Calculated properties

HISS gives Al8C3N4 (space group R-3m) a DOS within ~0.4 eV of EF of 0.066 states/eV per atom.
r2SCAN meta-GGA gives a (100) film of BaCoNiP2 (about 8 Å thick, with Sr for the outermost Ba) a DOS within ~0.2 eV of EF of 0.562 states/eV per atom.
r2SCAN meta-GGA gives La3PdZn (space group C2/m) a lattice constant a of 9.272 Å, a b-axis length of 6.878 Å, a c-axis lattice parameter of 9.674 Å, a density of 7.122 g/cc, an average nearest-neighbor distance of 2.935 Å and a β (conventional cell) of 117.2 deg.
DFT-LDA predicts that Fe4PtPd (space group F-43m) has a DOS within ~0.4 eV of EF of 0.957 states/eV per atom, a spin polarization P close to the Fermi level of -4.90 % and a max. atomic spin moment ms of 2.167 μB.